DFT results

We ran r²SCAN on HSE06 geometries on substitutional carbon paired with substitutional platinum in diamond cubic Si (No. 227) (charge -1, spin 1/2, about Cs symmetry, nucleus: Si with 4 Si at 2.35 to 2.37 Å, 5.96 Å from the atom with the most spin, mean of 2 alike) and found that its local spin population from Voronoi analysis is 0.020 electrons.